Computed values

| crystal | symmetry | system | theory | net spin on all the C atoms [electrons] | net spin on all the Sc atoms [electrons] | net spin on all the Si atoms [electrons] |
|---|---|---|---|---|---|---|
| 4H-carborundum | P6$_3$mc | Si$_{C}$-Sc$_{Si}$ pair, 4H polytype, charge 0, spin 1/2, on the quasi-cubic site of C and the quasi-cubic site of Si, about C3v symmetry | HSE06 | 0.23 | 0.17 | 0.60 |